Computed values

LAK on r2SCAN+rVV10 geometries gives 2H-MoSe2 (P63/mmc) substitutionally doped with bromine to 5.0×10²⁰ cm⁻³ (1.56% of the selenium sites) (layered bulk, neutral dopants in a periodic supercell, undoped r2SCAN+rVV10 lattice parameters, without SOC) (remark: not checked against measurements) an εF − εc for rigid undoped-host bands at matched electron concentration of 0.109 eV and a rigid-band density of states at the Fermi level of the undoped host at the same electron concentration of 7.3e+21 per eV per cm³.
TASK on r2SCAN geometries gives Si3Ge (P-4m2) with Bi on 12.5% of the Ge sites (1.5×10²¹ cm⁻³) (ordered alloy, periodic array of neutral dopants, at the undoped r2SCAN lattice, no spin-orbit coupling) (remark: not checked against measurements; the Fermi level is uncertain; the sampled k-points may miss some valleys) an electron Fermi energy referenced to the conduction band edge of 0.830 eV.
TASK on r2SCAN geometries gives Sn-doped β-Ga2O3 (C2/m, 8.33% of Ga sites substituted, 3.2×10²¹ cm⁻³) (periodic neutral impurity centers of C1h symmetry, 6 O in the first coordination shell, pristine r2SCAN lattice vectors, non-SOC calculation) (remark: not checked against measurements) an εF − εc for rigid undoped-host bands at matched electron concentration of 1.813 eV and a rigid-band density of states at the Fermi level of the undoped host at the same electron concentration of 3.6e+21 per eV per cm³.
TASK on r2SCAN geometries predicts that Zr-doped β-Ga2O3 (C2/m, 8.33% of Ga sites substituted, 3.2×10²¹ cm⁻³) (ordered array of neutral impurities, 6 nearest-neighbor O, pure host's r2SCAN lattice, spin-orbit coupling neglected) (remark: not checked against measurements; the band is ill-defined, so it's taken as rigid; the Fermi level is uncertain; dopant states pin the Fermi level, so the carrier count is an estimate) has an electron Fermi energy referenced to the conduction band edge of 1.636 eV.
r²SCAN predicts that SnO2 (P42/mnm) with As on 6.25% of the Sn sites (1.7×10²¹ cm⁻³) (periodic array of neutral dopants, at the undoped r2SCAN lattice, no spin-orbit coupling) (remark: not checked against measurements; the Fermi level is uncertain) has an electron Fermi energy referenced to the conduction band edge of 1.397 eV.
LAK on r2SCAN geometries predicts that InAs (F-43m) at a substitutional Se doping level of 5.6×10²⁰ cm⁻³ (As-site dopant fraction x = 3.12%) (ordered neutral dopants, r2SCAN+rVV10 lattice parameters of the pristine host, spin-orbit coupling neglected) (remark: not checked against measurements; the sampled k-points may miss some valleys) has an εF − εc for the undoped host with a jellium background at matched electron concentration of 1.182 eV.
TASK on r2SCAN geometries predicts that SiGe (F-43m) at a substitutional Bi doping level of 2.2×10²⁰ cm⁻³ (Si-site dopant fraction x = 0.926%) (neutral dopants arranged periodically in an ordered alloy, fixed undoped r2SCAN cell, without spin-orbit interaction) (remark: not checked against measurements; the Fermi level is uncertain) has an electron Fermi energy referenced to the conduction band edge of 0.129 eV.
r²SCAN predicts that β-Ga2O3 (C2/m) with Hf on 8.33% of the Ga sites (3.2×10²¹ cm⁻³) (periodic array of neutral dopants, site beside 6 O, at the undoped r2SCAN lattice, no spin-orbit coupling) (remark: not checked against measurements) has an εF − εc for rigid undoped-host bands at matched electron concentration of 1.895 eV and a rigid-band density of states at the Fermi level of the undoped host at the same electron concentration of 3.6e+21 per eV per cm³.
TASK on r2SCAN geometries gives Si-doped β-Ga2O3 (C2/m, 8.33% of Ga sites substituted, 3.2×10²¹ cm⁻³) (ordered array of neutral impurities, 4 nearest-neighbor O, pure host's r2SCAN lattice, spin-orbit coupling neglected) (remark: not checked against measurements) an εF − εc for the undoped host with a jellium background at matched electron concentration of 1.837 eV.
TASK on r2SCAN geometries predicts that F-doped β-Ga2O3 (C2/m, 2.78% of O sites substituted, 1.6×10²¹ cm⁻³) (charge-neutral periodic doping, site bonded to 3 gallium atoms (1 tetrahedral), cell fixed to the undoped r2SCAN lattice, dopant site symmetry m, no spin-orbit interaction) (remark: not checked against measurements; another form is close in energy, and other methods may prefer it) has an εF − εc for the undoped host with a jellium background at matched electron concentration of 1.288 eV.
LAK on r2SCAN geometries predicts that ZnO (space group P63mc) doped with 2.6×10²¹ cm⁻³ Lu (6.25% of the Zn sublattice) (periodic dopants in charge state q = 0, undoped lattice parameters from r2SCAN, w/o SOC) (remark: not checked against measurements) has an electron Fermi energy referenced to the conduction band edge of 1.705 eV.
LAK on r2SCAN geometries gives Ge (Fd-3m) with Bi on 1.56% of the Ge sites (6.8×10²⁰ cm⁻³) (periodic array of neutral dopants, at the undoped r2SCAN lattice, no spin-orbit coupling, conduction band edge taken at L) (remark: not checked against measurements) an εF − εc for rigid undoped-host bands at matched electron concentration of 0.374 eV and a rigid-band density of states at the Fermi level of the undoped host at the same electron concentration of 4.8e+21 per eV per cm³.
HSE06 on r2SCAN geometries gives 3C-SiC (space group F-43m) with 1.56% of the Si atoms replaced by P (7.6×10²⁰ cm⁻³) (periodic dopants in charge state q = 0, undoped lattice parameters from r2SCAN, w/o SOC) (remark: not checked against measurements) an εF − εc for rigid undoped-host bands at matched electron concentration of 0.431 eV and a rigid-band density of states at the Fermi level of the undoped host at the same electron concentration of 2.8e+21 per eV per cm³.
TASK on r2SCAN geometries predicts that R3m-phase InGaZnO4 doped on the O site at H/(H + O) = 6.25 at.% (3.1×10²¹ H atoms/cm³) (crystal with Ga and Zn in separate layers, periodic array of neutral dopants, site beside 1 Ga and 3 Zn, at the undoped r2SCAN lattice, no spin-orbit coupling) (remark: not checked against measurements; the Fermi level is uncertain) has an electron Fermi energy referenced to the conduction band edge of 1.409 eV.
LAK on r2SCAN geometries gives R3m-phase InGaZnO4 doped on the Zn site at Ge/(Ge + Zn) = 11.1 at.% (1.4×10²¹ Ge atoms/cm³) (periodically doped crystal, Ga and Zn segregated by layer, neutral dopants, cell held at the pristine r2SCAN size and shape, no spin-orbit interaction) (remark: not checked against measurements) an εF − εc for the undoped host with a jellium background at matched electron concentration of 1.855 eV.
LAK on r2SCAN geometries predicts that arsenic-doped germanium (Fd-3m) with a substitutional dopant concentration of 8.1×10²⁰ cm⁻³ (1.85 at.%) (periodically doped with neutral impurities, r2SCAN cell parameters from before doping, excluding SOC, CB edge read at the L point) (remark: not checked against measurements; the Fermi level is uncertain; the sampled k-points may miss some valleys) has an electron Fermi energy referenced to the conduction band edge of 0.429 eV.
r²SCAN predicts that antimony-doped germanium (Fd-3m) with a substitutional dopant concentration of 8.1×10²⁰ cm⁻³ (1.85 at.%) (periodically doped with neutral impurities, r2SCAN cell parameters from before doping, excluding SOC, CB edge read at the L point) (remark: not checked against measurements) has an εF − εc for rigid undoped-host bands at matched electron concentration of 0.436 eV and a rigid-band density of states at the Fermi level of the undoped host at the same electron concentration of 5e+21 per eV per cm³.
LAK on r2SCAN geometries gives InAs (F-43m) at a substitutional Sn doping level of 5.6×10²⁰ cm⁻³ (In-site dopant fraction x = 3.12%) (ordered neutral dopants, r2SCAN+rVV10 lattice parameters of the pristine host, spin-orbit coupling neglected) (remark: not checked against measurements; the Fermi level is uncertain; the sampled k-points may miss some valleys) an electron Fermi energy referenced to the conduction band edge of 1.172 eV.
LAK on r2SCAN geometries predicts that GaAs (F-43m) at a substitutional Se doping level of 8.1×10²⁰ cm⁻³ (As-site dopant fraction x = 3.7%) (periodic dopants in charge state q = 0, undoped lattice parameters from r2SCAN, w/o SOC) (remark: not checked against measurements) has an εF − εc for rigid undoped-host bands at matched electron concentration of 0.620 eV and a rigid-band density of states at the Fermi level of the undoped host at the same electron concentration of 5.5e+21 per eV per cm³.
HSE06 on r2SCAN geometries predicts that R3m-phase InGaZnO4 doped on the Zn site at La/(La + Zn) = 25 at.% (3.1×10²¹ La atoms/cm³) (periodically doped crystal, Ga and Zn segregated by layer, neutral dopants, cell held at the pristine r2SCAN size and shape, no spin-orbit interaction) (remark: not checked against measurements) has an εF − εc for rigid undoped-host bands at matched electron concentration of 2.006 eV and a rigid-band density of states at the Fermi level of the undoped host at the same electron concentration of 3.2e+21 per eV per cm³.
LAK on r2SCAN geometries gives heavily As-doped Si3Ge (P-4m2) with 6.25% substitution on the Ge sublattice (7.5×10²⁰ cm⁻³) (neutral dopants arranged periodically in an ordered alloy, fixed undoped r2SCAN cell, without spin-orbit interaction) (remark: not checked against measurements; the sampled k-points may miss some valleys) an electron Fermi energy referenced to the conduction band edge of 0.411 eV.
r²SCAN predicts that ZnO (space group P63mc) doped with 1.2×10²¹ cm⁻³ H (2.78% of the O sublattice) (regular array of uncharged dopant atoms, r2SCAN-optimized cell of the undoped host, site point group 3m, spin-orbit effects omitted) (remark: not checked against measurements; another form is close in energy, and other methods may prefer it) has an electron Fermi energy referenced to the conduction band edge of 0.982 eV.
r²SCAN predicts that SiGe (space group F-43m) doped with Bi to 1.5×10²¹ cm⁻³ (6.25% substitution of Ge) (neutral dopants arranged periodically in an ordered alloy, fixed undoped r2SCAN cell, without spin-orbit interaction) (remark: not checked against measurements; the sampled k-points may miss some valleys) has an εF − εc for the undoped host with a jellium background at matched electron concentration of 0.361 eV.
r²SCAN predicts that InAs (space group F-43m) doped with S to 1.1×10²¹ cm⁻³ (6.25% substitution of As) (ordered neutral dopants, r2SCAN+rVV10 lattice parameters of the pristine host, spin-orbit coupling neglected) (remark: not checked against measurements) has an εF − εc for rigid undoped-host bands at matched electron concentration of 1.450 eV and a rigid-band density of states at the Fermi level of the undoped host at the same electron concentration of 5.3e+21 per eV per cm³.